Zr3MnRh2 (P4/mmm) by DFT-r2SCAN -> net spin moment 0.00 Bohr magnetons per atom
ScRhB4 (Cmmm) by DFT-r2SCAN -> average interband ε₂ between 800 and 2500 nm 18